compound & symmetry & system & theory & remark & result \\
\hline
aluminum nitride AlN & - & (H_i–Vac_Al) defect complex, charge -1, spin 1/2, about Cs symmetry, nucleus: Al with 4 N at 1.87 to 1.90 Å, 1.87 Å from the atom with the most spin & HSE06 & - & quadrupole coupling eQVzz/h of ²⁷Al 3.93 MHz; field-gradient asymmetry η 0.04; net spin on the atom (in its Voronoi cell) 0.001 electrons; net s spin on the atom (in its PAW sphere) -0.003 electrons; net p spin on the atom (in its PAW sphere) -0.005 electrons; net d spin on the atom (in its PAW sphere) 0.004 electrons \\
Ga2O3 with an amorphous structure & - & Ga atom (bonded to 4 O; 3.82 Å from the defect) at interstitial H (charge -1; as a hydroxyl; nearest metals Ga at 2.6 Å, Ga at 2.6 Å, Ga at 2.8 Å, Ga at 2.9 Å and Ga at 3.1 Å) & HSE06 on r2SCAN geometries & such values missed their lab check; a learned potential made the glass; metals trap two of the electrons, and in HSE06 such forms are almost never as stable as charge +1; includes a lasting rearrangement of the glass & quadrupole coupling C_Q of ⁷¹Ga -3.4 MHz \\
gas-phase reaction Al(CH3)3 + SiH3NHSiH3 → Al(N(SiH3)2)(CH3)2 + CH4 & - & second reactant: a molecular model of an imide bridge; surface modeled: silicon nitride & transition-state theory with Eckart tunneling on r2SCAN-D4//ωB97X-D3(BJ) & not checked against measurements & log10 of the rate constant in cm³ molecule⁻¹ s⁻¹ (100 °C, high-pressure limit) -15.2; log10 of the rate constant in cm³ molecule⁻¹ s⁻¹ (200 °C, high-pressure limit) -15.2; log10 of the rate constant in cm³ molecule⁻¹ s⁻¹ (300 °C, high-pressure limit) -15.2; log10 of the rate constant in cm³ molecule⁻¹ s⁻¹ (400 °C, high-pressure limit) -15.1 \\
bare Cu2O(111) & - & reaction HfCl4 → HfCl3* + Cl* (dissociative adsorption), 1.24 nm² cell & r2SCAN+rVV10 & this method missed its lab check on barriers; the reference surface relaxed to a lower form & activation barrier (from the adsorbed state) 0.30 eV; transition-state energy (relative to the separated reactants) -3.03 eV; reverse barrier 0.28 eV; overall barrier (largest rise from any state to a later one) 0.30 eV \\
zinc blende Ga0.75Sc0.25N doped with 4.17% In on the cation sites & - & no applied stress, one SQS realization with cell contents Ga34Sc12In2N48 & r2SCAN+rVV10 & not checked against measurements & lattice constant a 4.603 Å \\
Rh(cod) adsorbed on Rh(211) & - & cod: 1,5-cyclooctadiene & rev-vdW-DF2 & - & net Bader charge on the adsorbate 0.16 e; work function change on adsorption (one adsorbate per 1.07 nm²) -0.93 eV; highest harmonic wavenumber of the adsorbate 2987 cm-1 \\
gaseous triethylaluminium (AlEt3) & - & Al atom (bonded to 3 C), one molecule in free space & HSE06 ΔSCF on r2SCAN+rVV10 geometries & its lab check passed, but lacked some of these elements; its calibration, in a metal, may not carry over & core-level Al 2p3/2 binding energy (from the vacuum level, calibrated to one measured line) 78.88 eV \\
hydroxylated monoclinic HfO2(-111), with 2.3 terminal OH and 2.3 bridging OH per nm², after adsorbing 4.6 HCl per nm² & - & reaction HCl(g) → HCl(surface, split or whole), 1.31 nm² cell & r2SCAN+rVV10 & not checked against measurements & mean reaction energy (from zero up to this coverage) -1.64 eV; mean reaction energy (from 3.1 per nm² up to this coverage) -1.36 eV \\
gaseous ZrCpMe3 & - & name: (cyclopentadienyl)trimethylzirconium & binary-encounter-Bethe (BEB) theory on Hartree-Fock orbitals with an ωB97M-V threshold & not checked against measurements; Hartree-Fock's electronic state may differ from DFT's & electron-impact ionization rate coefficient (Maxwellian electrons, kT = 2 eV) 8.3e-16 m³/s; electron-impact ionization rate coefficient (Maxwellian electrons, kT = 3 eV) 6e-15 m³/s; electron-impact ionization rate coefficient (Maxwellian electrons, kT = 5 eV) 3.6e-14 m³/s; electron-impact ionization rate coefficient (Maxwellian electrons, kT = 10 eV) 1.8e-13 m³/s \\
pair of neutral F and Hg atoms in vacuum & - & lowest-energy electronic state found & scalar-relativistic r2SCAN & - & highest occupied orbital energy (2 Å apart) -6.94 eV \\
an isolated pair of neutral He and S atoms & - & lowest electronic state found, head-on collision, by centre-of-mass energy & scalar-relativistic r2SCAN & not checked against measurements & distance of closest approach (at 1000 eV) 0.1763 Å; distance of closest approach (at 3000 eV) 0.0893 Å \\
Al(CH3)3 adsorbed on the bare TiN(100) surface & - & molecularly adsorbed at 0.86 per nm² & vdW-DF2 & the same calculation in r2SCAN+rVV10 missed its lab check; counts from the monomer, though the vapour can be largely dimers & adsorption energy (negative if bound) -1.31 eV \\
ZrO2 (polar orthorhombic Pca2₁) doped with Cd on 6.25% of the cation sublattice and charge-balanced by vacancies on 3.12% of O sites & - & zero stress, single Zr30Cd2O62 SQS, single domain, axis 1 ∥ long axis, axis 3 ∥ P (fluorite reference) & PBEsol & not checked against measurements & piezoelectric constant d33 -1.7 pm/V; piezoelectric constant d31 -1.0 pm/V; piezoelectric constant d32 -3.7 pm/V; piezoelectric constant d15 -1.8 pm/V; piezoelectric constant d24 9.0 pm/V; piezoelectric constant d33,f of a clamped film (along c) -3.37 pm/V \\
the Cu vacancy on Al/Cu-terminated C2/m CuAl(20-1) & - & top atoms shifted to the lowest form found in the cut's own cell, cell with β = 125° & r²SCAN & this method missed its lab check on pure metals' adatoms; this form of the face wouldn't be stable in equilibrium & migration barrier (along [0-10]) 0.86 eV \\
bare (0001) face of ruthenium & - & reaction C6H15O3Si* + H2O → Si(nPr)(OMe)3 + OH* at a full inhibitor layer of trimethoxy(propyl)silane (bound by Si(nPr)(OMe)3 → SiC6H15O3* + ½ H2; 1.9 per nm²), in-plane cell area 1.57 nm², pressure of the gas 10 Pa & transition-state theory on r2SCAN+rVV10 & this method missed its lab check on layers' densities and losses & log10 of the rate constant of desorption of the gaseous product in s⁻¹ (250 °C) 8.6; log10 of the reaction probability per collision (250 °C) -9.3 \\
a-In–Ga–Zn–O with cation ratio In:Ga:Zn = 3:1:2 & - & O atom (bonded to 2 In, 1 Ga and 1 Zn at 1.82 to 2.62 Å), no defects, quench #6 & r2SCAN with semicore states & such values missed their lab check; a learned potential made the glass & quadrupole coupling C_Q of ¹⁷O 4.30 MHz \\
amorphous gallium zinc oxide with an atomic Ga:Zn ratio of 1:5 & - & Ga atom (bonded to 4 O; 3.82 Å from the defect) at an O vacancy holding two H (charge +2; as one H on metal and a hydroxyl; the missing O was bonded to 2 Ga and 1 Zn; nearest metals Ga at 1.4 Å, Zn at 1.9 Å, Ga at 2.3 Å, Zn at 3.6 Å and Zn at 3.6 Å) & LAK on r2SCAN geometries & such values missed their lab check; a learned potential made the glass; includes a lasting rearrangement of the glass & quadrupole coupling C_Q of ⁷¹Ga 15.8 MHz \\
the gas-phase dissociative electron attachment e⁻ + CF3CN → CF2CN⁻ + F & - & parent molecule: trifluoroacetonitrile & B2GP-PLYP-D3(BJ)//ωB97X-D3(BJ) & not checked against measurements & thermochemical threshold energy at 0 K 3.03 eV \\
pre-reaction complex of the gas-phase ligand exchange WO2Cl2 + BH3 → WH(O)2Cl + BH2Cl & - & multiplicity: singlet & ωB97X-D3(BJ) & - & entropy at 298 K and 1 bar relative to the separated reactants -145.0 J/(mol K); W-B distance (additional bond between the two reactants) 2.42 Å; W-B Mayer bond order (additional bond between the two reactants) 0.28; O-B distance (additional bond between the two reactants) 1.49 Å; O-B Mayer bond order (additional bond between the two reactants) 0.77; total Hirshfeld charge on the first reactant's atoms 0.08 e \\
InGaZnO4 (amorphous, quench rate = 3 K/ps) & - & Ga atom (neighbours O at 1.82, 1.83, 1.88 and 1.88 Å; nearest metal Ga at 3.00 Å), no defects, quench #4 & r2SCAN ΔSCF & not checked against measurements; a learned potential made the glass & core-level Ga 2p binding-energy shift (relative to its element's mean in the defect-free film) 0.08 eV \\
clean (0001)-oriented α-Al2O3 slab & - & reaction Al(acac)* + Hacac(g) → Al(acac)2* + H* (on O) at a top Al atom (originally bonded to 3 O), surface area of 1.37 nm² per cell & HSE06-D3(BJ)//r2SCAN+rVV10 & not checked against measurements; a state may be metastable; crowded by its periodic images & reaction energy of the ligand's uptake -2.64 eV \\
the aqueous equilibrium [Si(OH)4] + C6H6O ⇌ [Si(C6H5O)(OH)3] + H2O & - & ligand, in any protonation state: phenolate & ωB97M-V/SMD//B3LYP-D4 with 12 explicit outer waters & not checked against measurements, and ωB97M-V/SMD's mean absolute error on binding constants is 1.8 log units & log10 of the equilibrium constant at 25 °C -2.1; standard Gibbs energy of reaction at 25 °C 12.0 kJ/mol \\
otherwise H-covered Si(001) with a (2×1) reconstruction & - & reaction F* + H* → HF(g) (recombinative desorption) at neighbouring atoms of two dimers in one row (Ge-F and Ge-H), A = 2.36 nm² per surface cell & rev-vdW-DF2//r2SCAN+rVV10 & not checked against measurements; a state with two lone dangling bonds may have a lower, spin-polarized form & reaction energy (to the separated products) 1.89 eV; reaction energy (to the adsorbed products, before desorption) 1.45 eV; desorption energy of the gaseous product 0.44 eV \\
bare (110) face of molybdenum & - & reaction [C2H5O]* + HfCl4 → Cl* + [C2H5O]HfCl3 at a full inhibitor layer of ethanol (bound by EtOH → C2H5O* + ½ H2; 5.9 per nm²), in-plane cell area 1.54 nm², pressure of the gas 10 Pa & transition-state theory on rev-vdW-DF2//r2SCAN+rVV10 & not checked against measurements; from a constrained structure, not a true saddle; the top may be a constrained point on the way into the layer; with estimated vibrations & Arrhenius activation energy of the reaction from the adsorbed state (250 °C) 1.01 eV; log10 of the rate constant of the reaction from the adsorbed state in s⁻¹ (250 °C) 2.8; log10 of the reverse rate constant in s⁻¹ (250 °C) -4.7; log10 of the reaction probability per collision (250 °C) -11.0 \\
barium aluminum germanide BaAlGe & P-6m2 & r2SCAN-optimized geometry & LAK & the lattice has imaginary phonons at 295 K in one or more functionals & product ρλ of resistivity and mean free path (constant mean free path, along a) 19.0 ×10⁻¹⁶ Ω m²; product ρλ of resistivity and mean free path (constant mean free path, along c) 42.2 ×10⁻¹⁶ Ω m²; product ρλ of resistivity and mean free path (constant mean free path, from the conductivity's mean over directions) 23.2 ×10⁻¹⁶ Ω m² \\
otherwise H-covered Ge(110) & - & reaction SiH2Cl* → SiH* + HCl(g) (elimination from an adsorbed fragment; the group's Cl leaves with one of its own H atoms) at two bonded surface atoms (Ge-SiH2Cl and Ge-H), 1.36 nm² cell & transition-state theory on rev-vdW-DF2//r2SCAN+rVV10 & not checked against measurements; the products lie above the transition state & log10 of the rate constant of crossing the barrier in s⁻¹ (300 °C) -6.1; log10 of the rate constant of crossing the barrier in s⁻¹ (400 °C) -3.2; log10 of the rate constant of crossing the barrier in s⁻¹ (500 °C) -1.0 \\
O-deficient, Ba-doped monoclinic HfO2 (P21/c), 3.12% of cation sites holding Ba and 1.56% of O sites empty for charge neutrality & - & εxx = εyy = 0% referred to the polar phase's (001) plane, this phase's own lowest-energy orientation, one SQS realization, Hf31BaO63 & HSE06 on r2SCAN+rVV10 geometries & not checked against measurements & calculated band gap (counting any defect levels) 5.7 eV \\
molybdenum phosphide MoP & P-6m2 & isolated 1.75 nm thick (0001) slab, 11 atomic layers, Mo-terminated on both sides, ordered F adlayer of 5.5 atoms/nm² on the top surface & PBEsol on rescaled r2SCAN geometries & this method missed its lab check on elements' work functions & work function (mean of the top and bottom faces) 4.44 eV \\
fluorinated anatase TiO2(101), with 5.2 terminal F and 5.2 bridging F per nm² & - & etch step *TiF2 + HF(g) → *TiF2-F + H (on 1 F) (HF splitting its H-F bond), simulation cell of 1.16 nm² & RPBE//r2SCAN+rVV10 & not checked against measurements & adsorption energy before reaction (negative if bound) 0.01 eV; energy of the same dissociation (from the separated reactants to its lowest product found, which may be bonded otherwise than in the equation) 0.99 eV \\
dissociative ionization of gaseous RuCl by electron impact to form Ru⁺ + Cl + 2 e⁻ & - & - & ωB97M-V//ωB97X-D3(BJ) & not checked against measurements; an atom's spin-orbit lowering may be too small & thermochemical threshold energy at 0 K 10.82 eV \\
CHCHCHCHCHC* → CHCHCHCHC* + CH* on the Al-terminated γ-TiAl (110) surface & - & - & optB88-vdW//rev-vdW-DF2 & the same calculation in rev-vdW-DF2 missed its lab check & activation barrier from the adsorbed reactant 0.61 eV \\
product complex for the gas-phase ligand-exchange reaction MoF5 + AlCl3 → MoClF4 + AlCl2F & - & doublet spin state & PBE0-D3(BJ)//ωB97X-D3(BJ) (ωB97X-V for some structures) & not checked against measurements & enthalpy at 298 K relative to the separated reactants -169.4 kJ/mol \\